Calculated properties

fcc Rh symmetric tilt Σ5 (310)/[001] GB with Mg solute, one solute atom per 0.91 nm²
functional: r2SCAN meta-GGA
remark: not checked against measurements
surface segregation energy from a substitutional site in bulk Rh, solute at its most stable site on either fracture surface (negative if bound): -1.17 eV